DFT results

Formula & System & Method & Remark & ΔG‡(25 °C, largest rise from reactants or any earlier minimum) [kJ/mol] \\
\hline
aqueous cleavage of the Si-H bond of Si(OSiH3)3-H (a cluster model of silicon's native oxide) by water (helped by HF) & explicit solvation by 3 further H2O, 1 mol dm⁻³ etchant, associative mechanism as an alternative to the lowest route found & ωB97M-V/C-PCM//B3LYP-D4 & this method missed its lab check & 147.6 \\